Computed values

According to hybrid DFT (HSE06), (Mg, Ta) co-doped monoclinic ZrO2 (P21/c) with 6.25% Mg and 12.5% Ta on the cation sites (fully relaxed, single Zr26Ta4Mg2O64 SQS) has an average clamped static dielectric constant of 19.9, a lowest principal static dielectric constant at constant strain of 16.7, a median principal value of the static relative permittivity tensor, constant strain of 20.5 and a largest principal static dielectric constant at fixed strain of 22.5.
According to PBEsol ΔSCF on r2SCAN+rVV10 geometries, an F atom (bonded to Ti of the surface; one of 2 alike) of the adsorbed product of the step WF5* → WF4* + F* (earlier: WF6 dissociates at its bond to F) on bare (100) face of TiN (surface coverage 0.86 nm⁻²) (remark: its lab check passed, but had no case like this; the product may have lower forms) has a F 1s binding energy (referenced to the Fermi level, calibrated to one measured line) of 683.92 eV.
According to RPBE-D3//r2SCAN+rVV10, Cl2 adsorbed on bare wurtzite-phase ZnO(10-10) (coverage 0.75 × 10¹⁴ cm⁻², molecular state) (remark: not checked against measurements; at best metastable, as a reacted form is lower in r2SCAN+rVV10) has an E_slab+ads − E_slab − E_ads,free of -0.70 eV.
According to DFT (r2SCAN), an O atom (bonded to 2 In and 2 Ga at 1.95 to 2.25 Å) in In-Ga-O in the amorphous phase (In:Ga at. ratio 1:2) (quenched structure 6, no defects) (remark: such values missed their lab check; a learned potential made the glass) has a ¹⁷O quadrupolar coupling constant C_Q of 2.65 MHz and an asymmetry parameter of the nuclear quadrupole interaction of 0.55.
According to rev-vdW-DF2, dissociation of adsorbed MoI2 into MoI* and I* on Si-terminated Mo5Si3(110) (remark: this method missed its lab check; the barrier may be too low, as DFT didn't follow the whole path) has an ETS − EIS, with the adsorbed reactant as initial state of 1.50 eV.
At the r2SCAN+rVV10 level, a C atom (in a molecule with no bond to the surface; bonded to 2 H and 2 C; one of 2 alike) of intact adsorbed Ru(EtCp)2 on amorphous HfO2 with 6.7 OH per nm² (coverage 0.84 per nm²) (remark: one small patch, and a learned potential made the glass) shows a C–H bond length of 1.09 angstrom, a minimum C–C bond length of 1.49 angstrom, an upper end of the C–C bond-length range of 1.53 angstrom and a height h above the top non-H atom of the adsorbate-free slab of 1.3 angstrom.
At the r2SCAN+rVV10 on rescaled rev-vdW-DF2 geometries level, Nb-doped stepped Ir(211) (one substitutional dopant in the top plane) (remark: the same calculation in rev-vdW-DF2 missed its lab check on pure metals) shows a formation energy of substitutional Nb on the Ir site (referenced to the elemental solids) of -1.93 eV and a segregation energy relative to the equivalent site 4.6 Å below the surface (negative if this site is favored) of 0.05 eV.
At the HSE06 on r2SCAN geometries level, an In atom (bonded to 6 O; 3.88 Å from the defect) at interstitial H (charge -1; as a hydroxyl; nearest metals Ga at 2.3 Å, In at 2.4 Å, In at 2.5 Å, In at 2.7 Å and In at 2.8 Å) in In-Ga-O in the amorphous phase (In:Ga at. ratio 2:1) (remark: such values missed their lab check, which had only other elements; a learned potential made the glass; it may ionize in a larger cell; metals trap two of the electrons, and in HSE06 such forms are almost never as stable as charge +1; the sign means little, as η is near 1) shows an indium-115 quadrupolar coupling C_Q of 169 MHz.
According to DFT (r2SCAN), Ag at the Σ11 (113)[1-10] symmetric tilt grain boundary in bcc Mo (most energetically favourable site, 1 impurity atom per 0.99 nm²) has a d_min(Ag-Mo) at the Ag solute of 2.81 angstrom, a net atomic charge of the Ag solute (Bader) of -0.35 e and a Voronoi cell volume of the Ag solute of 20.4 Å3.
At the rev-vdW-DF2//r2SCAN+rVV10 level, the ligand transfer F* + Al(CH3)3 → CH3* + AlF(CH3)2, which hands CH3 to a top Al atom (originally bonded to 2 O and 2 F; already with 2 CH3 in place of as many F) on fluorinated α-phase Al2O3(0001) with 10.2 F per square nanometre (1.37 nm² supercell) (remark: not checked against measurements; other bonds change too; the product has a lower form; the starting surface has a lower form) shows an E_rxn, isolated reactants to isolated products of 3.04 eV and a product desorption energy of 2.26 eV.
At the LAK on r2SCAN geometries level, InAlP2 in space group P-4m2 doped to 6.8×10²⁰ cm⁻³ with Te on the P sublattice (3.12% of sites) (ordered alloy supercell, periodic charge-neutral doping, pristine r2SCAN lattice constants, SOC not included) (remark: the same calculation in HSE06 missed its lab check; the sampled k-points may miss some valleys) shows an εF − εv of 2.541 eV, an electron effective mass from the plasma frequency of 0.462 m0 and an unscreened plasma frequency of 1.42 eV.
According to ωB97X-D3(BJ), the gas-phase reaction SiH[N(CH3)2]3 + Zn(C2H5)2 → Si(CH2CH3)[N(CH3)2]3 + ZnH(C2H5) has a length of the first reactant's silicon–hydrogen bond undergoing reaction of 1.49 angstrom, a Mayer bond order in reactant 1 of the Si–H bond involved in the reaction of 0.97, a first reactant's Hirshfeld charge on silicon of 0.41 e, a length of the reacting Zn–C bond in the second reactant of 1.96 angstrom, a MBO(Zn–C) for the reacting bond in the second reactant of 0.97 and a Hirshfeld (stockholder) charge of zinc in the second reactant of 0.48 e.
At the hybrid DFT (HSE06) level, a nearest-neighbor C_N–C_N pair in sinoite (Si2N2O) (charge -1, spin 1/2, about C1 symmetry, nucleus: Si with 1 O at 1.63 Å, 2 N at 1.73 to 1.74 Å and 1 C at 1.78 Å, 1.78 Å from the atom with the most spin) (remark: the isotropic part lacks core polarization) shows an isotropic part of the ²⁹Si hyperfine tensor of 30.2 MHz and a ²⁹Si dipolar hyperfine coupling T (A∥ = a_iso + 2T) of -1.51 MHz.
According to DFT (r2SCAN), an In atom (bonded to 6 O at 2.13 to 2.46 Å) in amorphous mixed oxide of indium, gallium and zinc in the atomic proportions 4:1:1 (quenched structure 6, no defects) (remark: such values missed their lab check, which had only other elements; a learned potential made the glass) has an indium-115 quadrupolar coupling C_Q of 201 MHz and an asymmetry parameter of the nuclear quadrupole interaction of 0.21.
According to LC-ωPBE-D3(BJ)/SMD//B3LYP-D4, the Al–O cleavage reaction Al(OH)2(H2O)–OSi(OH)3 + H2O2 in water (aluminum silicate cluster model, O–O bond unbroken) (extra explicit waters: 3, etchant: 1 M, path: new group binds to the metal first) (remark: this method missed its lab check; includes the metal's uptake of water; the metal may hold too few waters; forms with a further bridge, which can be much lower, were left out) has a ΔG‡ for H transfer via TS3 measured from the separated reactants at 25 °C of 35.3 kJ mol⁻¹.
At the PW6B95-D3(BJ)//ωB97X-D3(BJ) level, the reactant complex of the gas-phase protolysis MoF5 + HCOOH → Mo(HCOO)F4 + HF (doublet) (remark: not checked against measurements) shows an enthalpy relative to the separated reactants at 298 K of -107.5 kJ mol⁻¹.
At the RPBE on rescaled r2SCAN geometries level, a freestanding nanowire (growth direction [110], diameter 0.84 nm) of Ta2Si [I4/mcm, tetragonal] (wire stoichiometry Ta20Si10, 30 atoms in the 1D unit cell) (remark: this method missed its lab check on elements' work functions; partly reconstructed from the ideal cut) shows a WF of 3.85 eV.
According to a mean-field microkinetic model on rev-vdW-DF2 (worse than guessing on published processes), the ABC-type HfCl4/SiH4/H2 thermal ALD process for HfSi on Si-terminated HfSi(210) (axes b < c < a) (doses: 10 Pa for 2 s then 100 Pa for 10 s then 100 Pa for 10 s, with 5 s purges) (remark: this model missed its lab check; some by-products' volatility is assumed; no growth of HfSi; that may be false, as this functional puts deposition too far uphill) has a net Hf growth per cycle at 100 °C of 0.00 atoms/nm², a net Si growth per cycle at 100 °C of 0.00 atoms/nm², a net Hf growth per cycle at 200 °C of 0.00 atoms/nm², a net Si growth per cycle at 200 °C of 0.00 atoms/nm², a net Hf growth per cycle at 300 °C of 0.00 atoms/nm² and a net Si growth per cycle at 300 °C of 0.00 atoms/nm².
According to LAK on r2SCAN geometries, an O atom (bonded to 1 In and 2 Zn; 2.87 Å from the defect) at an O vacancy holding one H (charge +1; as H on metal; the missing O was bonded to 4 Zn; nearest metals Zn at 1.8 Å, Zn at 2.1 Å, Zn at 2.7 Å, Zn at 2.8 Å and Ga at 3.5 Å) in amorphous In-Ga-Zn oxide (In:Ga:Zn = 1:3:6) (remark: such values missed their lab check; a learned potential made the glass) has a ¹⁷O quadrupolar coupling constant C_Q of 4.30 MHz.
According to B3LYP-D4/C-PCM with no outer waters, the monoanion [Cu(C6H6NO6)(H2O)2]⁻ in water solution (octahedral, doublet, ligand bound by 1 amine N and 3 carboxyl O; ligand, in any protonation state: nitrilotriacetate) has a highest harmonic frequency of 3852 cm^-1.
At the RPBE on r2SCAN geometries level, In migration by the vacancy mechanism in NbN [P-6m2] (on N's site, paired with a vacancy of N) (remark: not checked against measurements; activation energies built on it missed their lab check) shows a barrier to migration parallel to the (001) plane of 2.99 eV, an upper bound on the migration barrier for three-dimensional diffusion of 3.97 eV and a highest transition-state energy among the impurity hops, referenced to the ground-state impurity–vacancy complex of 1.86 eV.
According to r2SCAN+rVV10, the band of the O-H stretch of hydrogen-bonded OH bonded to three Mg (the lower in wavenumber of 2 such; one mode per cell) at the reacting site after the step O-H* + Hf(NMe2)4 → O-Hf(NMe2)3* + HNMe2 on hydroxylated MgO(111) with 13.1 bridging OH groups per nm² (0.9 nm² surface cell) (remark: such values missed their lab check in r2SCAN+rVV10; the product may have lower forms; rough for a hydrogen-bonded group) has a fundamental frequency in the Morse oscillator model of 3189 cm^-1.
At the optB88-vdW//rev-vdW-DF2 level, the reaction Ti(N(CH3)2)3(Cp)* → Ti(CH3NCH2)(N(CH3)2)2(Cp)* + H* on Si-terminated C54-TiSi2(111) precovered with 13.2 H per nm² (supercell area of 1.82 nm²) (remark: the same calculation in rev-vdW-DF2 missed its lab check on clean surfaces' barriers; the surface itself rearranges; the layer rearranges into a lower form than its reference; the layer has a lower arrangement that the search missed; counts from the reactant's rearranged layer; the top may be too high, as its layer is in a higher form than the reactant's; the search may have missed a lower arrangement of the layer; may include a further rebuilding of the surface; no saddle, and the path may rise further) shows a proposed-path barrier height above the adsorbed initial state of 1.13 eV.
According to B3LYP-D4/C-PCM, the first transition state in the aqueous cleavage of the Sn-O bond of Sn(OH)3-OSn(OH)2CH3 (a cluster model of a tin-oxo resist) by H3PO4 (3 further explicit waters, etchant at 1 mol/L, a path on which the metal first binds the new group; at this point: Sn-O forms) has an imaginary frequency magnitude of 65 cm^-1.
At the B3LYP-D4/C-PCM level, the first intermediate in the aqueous cleavage of the Ge-Ge bond of GeH2(OH)-GeH3 (a cluster model of germanium) by F⁻ with NH4⁺ (3 further explicit waters, etchant at 1 mol/L, its parts already together, associative path; at this point: adduct) shows a Ge–Ge distance to the leaving group of 2.431 angstrom, an interatomic distance between Ge and F in the new bond of 2.379 angstrom and an angle θ between the newly formed bond and the bond to the leaving group (LG) of 81 deg.
According to DFT (r2SCAN), a nearest-neighbor Zn_Si–Co_i pair in Si (most stable configuration of each charge state) (remark: the spin is unsure) has a relaxation volume of the defect with charge +1, electron chemical potential at the VBM of 3.0 Å3, a ΔV_rel (q = +1, EF = EC) of 0.2 Å3, a change in formation energy per unit tensile biaxial strain in the (001) plane for charge state +1 with the Fermi level at the valence band maximum of -23 meV/%, a strain sensitivity of the defect formation energy under [110] uniaxial tensile stress, signed minimum over orientations (q = +1, Fermi level at VBM) of -50 meV/% and a maximum strain derivative of the defect formation energy over orientations, uniaxial tension along [110], charge state +1, Fermi level at the VBM of 28 meV/%.
According to DFT (r2SCAN), an O atom (bonded to 3 Ga; 3.53 Å from the defect) at an O vacancy (charge 0; the missing O was bonded to 2 Ga and 1 Zn; nearest metals Ga at 1.5 Å, Ga at 1.6 Å, Zn at 2.7 Å, Ga at 3.0 Å and Ga at 3.5 Å) in amorphous In-Ga-Zn oxide (In:Ga:Zn = 1:4:1) (remark: such values missed their lab check; a learned potential made the glass) has a ¹⁷O quadrupolar coupling constant C_Q of 6.22 MHz and an asymmetry parameter of the nuclear quadrupole interaction of 0.29.
According to DFT (r2SCAN), a N3≡Ga• dangling bond near the SiO2/GaN polar-face interfaces (0.7 Å into the GaN from interface 1, the Ga face, (0001), of GaN against SiO2, total charge 0, reaction: Ga• + H2S → Ga-SH + H) (remark: one path at one site in one model; a route with other bond changes is lower; the released atom ends up bonded, not free; more than one step, with one saddle converged; not checked against measurements) has a forward reaction barrier of 1.50 eV and a reverse reaction barrier of 0.82 eV.
At the ωB97M-V//ωB97X-D3(BJ) level, an intermediate of the gas-phase reaction WF6 + Si(NH2)(OSiH3)3 → W(NH2)F5 + SiF(OSiH3)3 (singlet, with both the old and the new bonds; second reactant: a molecular model of an amino group on oxide; surface modeled: silicon oxynitride) (remark: not checked against measurements) shows an enthalpy relative to the separated reactants at 298 K of 26.0 kJ mol⁻¹.
According to HSE06 on r2SCAN geometries, an O atom (bonded to 2 In, 1 Ga and 1 Zn; 3.97 Å from the defect) at an O vacancy holding one H (charge +1; as H on metal; the missing O was bonded to 2 In and 1 Ga; nearest metals In at 1.9 Å, In at 2.1 Å, Ga at 2.7 Å, Ga at 3.1 Å and Ga at 3.4 Å) in amorphous mixed oxide of indium, gallium and zinc in the atomic proportions 3:2:1 (remark: such values missed their lab check; a learned potential made the glass) has a ¹⁷O quadrupolar coupling constant C_Q of -2.75 MHz.
According to PBEsol on HSE06 geometries, a nearest-neighbor Ta_Zr–V_O pair in monoclinic ZrO2 [P2_1/c, monoclinic] (charge 0, spin 1/2, on the O site with 4 Zr at a mean 2.21 Å, about C1 symmetry, nucleus: O with 1 Ta at 2.04 Å and 2 Zr at 2.07 to 2.15 Å, 2.04 Å from the atom with the most spin) has an isotropic ¹⁷O HFCC of 1.99 MHz, an anisotropic ¹⁷O hyperfine coupling constant b (A∥ = a + 2b) of -3.78 MHz, an e²qQ/h for ¹⁷O of -1.47 MHz and a spin density integrated over the atom's Voronoi cell of 0.049 electrons.
At the r2SCAN-D4//ωB97X-D3(BJ) level, the gas-phase formation of PtCl2(CO)2 and CH4 from Pt(CH3)Cl(CO)2 and HCl by protonolysis (remark: the same calculation in ωB97M-V missed its lab check on transition metals' reaction enthalpies) shows a ΔH_rxn at 298 K of -72.2 kJ mol⁻¹.